Calculated properties

RhGa (P213), -1% biaxial strain in the (001) plane; r2SCAN; density: 10.31 g/cm³; mean distance to the nearest neighbour: 2.511 Å; shortest distance from Ga to its first shell of neighbours: 2.511 Å; longest distance from Ga to its first shell of neighbours: 3.003 Å; strain normal to the (001) plane: 1.006 %
intermetallic Zr<sub>3</sub>Ga<sub>5</sub> (Pmmm); r2SCAN; density: 7.168 g/cm³; mean distance to the nearest neighbour: 2.828 Å; lattice constant a: 3.987 Å; lattice constant b: 4.163 Å; lattice constant c: 8.686 Å; mean distance from the Zr site to its 12 nearest neighbours: 2.962 Å
AsIn<sub>6</sub>P<sub>2</sub>Sb<sub>3</sub> (P3m1); r2SCAN; density: 5.346 g/cm³; mean distance to the nearest neighbour: 2.668 Å; lattice constant a: 4.420 Å; lattice constant c: 21.86 Å; mean distance from the In site to its 4 nearest neighbours: 2.719 Å
CrRh12Zn3 (P4/mmm); PBEsol; density: 11.54 g/cm³; mean distance to the nearest neighbour: 2.639 Å; lattice constant a: 3.755 Å; lattice constant c: 15.13 Å; mean distance from the Rh site to its 12 nearest neighbours: 2.662 Å
rubidium lithium zirconium sulfide Rb<sub>2</sub>Li<sub>2</sub>ZrS<sub>4</sub> (C2); PBEsol; density: 2.876 g/cm³; mean distance to the nearest neighbour: 2.587 Å; lattice constant a: 11.57 Å; lattice constant b: 11.94 Å; lattice constant c: 7.383 Å; β of the conventional cell: 113.7 °
F<sub>3</sub>H<sub>6</sub>MnO<sub>3</sub> (R3m); PBEsol (remark: doubtful); density: 2.141 g/cm³; lattice constant a: 6.833 Å; lattice constant c: 9.551 Å; vs expt.: F3H6MnO3 (NiSnCl6(H2O)6 (I6_1) type, R-3): density 2.114 g/cm³ (powder, X-ray density)
vanadium gallium boride V<sub>2</sub>GaB (P6<sub>3</sub>/mmc); r2SCAN; density: 6.137 g/cm³; mean distance to the nearest neighbour: 2.225 Å; lattice constant a: 2.967 Å; lattice constant c: 12.95 Å; mean distance from the B site to its 6 nearest neighbours: 2.070 Å
C<sub>10</sub>H<sub>8</sub>BrNO<sub>2</sub>S (P-1); HSE06+D3; density: 1.727 g/cm³; mean distance to the nearest neighbour: 1.196 Å; lattice constant a: 7.809 Å; lattice constant b: 8.887 Å; lattice constant c: 9.024 Å; mean distance from the Br site to its first shell of neighbours: 1.891 Å
Cu<sub>2</sub>Lu<sub>2</sub>PbS<sub>6</sub>Sr (Amm2); HSE06; density: 6.295 g/cm³; mean distance to the nearest neighbour: 2.504 Å; lattice constant a: 10.06 Å; lattice constant b: 3.897 Å; lattice constant c: 12.98 Å; mean distance from the S site to its first shell of neighbours: 2.516 Å
intermetallic MnCr<sub>3</sub>Ga<sub>4</sub> (P4/mmm); PBEsol; density: 7.740 g/cm³; mean distance to the nearest neighbour: 2.568 Å; lattice constant a: 3.000 Å; lattice constant c: 11.68 Å; mean distance from the Cr site to its 8 nearest neighbours: 2.587 Å
C<sub>2</sub>N<sub>2</sub>NbTi<sub>3</sub> (R-3m); r2SCAN; density: 5.907 g/cm³; mean distance to the nearest neighbour: 2.145 Å; lattice constant a: 3.061 Å; lattice constant c: 29.99 Å; mean distance from the Nb site to its 6 nearest neighbours: 2.214 Å
titanium gallium chloride TiGaCl<sub>6</sub> (R-3); PBEsol; density: 3.185 g/cm³; mean distance to the nearest neighbour: 2.373 Å; lattice constant a: 6.044 Å; lattice constant c: 16.33 Å; mean distance from the Cl site to its 2 nearest neighbours: 2.402 Å